With optPBE-vdW, we obtain for the (100) surface plane of PbCuF₄ (space group No. 12) (11.7 Å thick film) (remark: doubtful: it includes the strain energy of another functional's geometry) a surface energy σ of 0.40 J m⁻².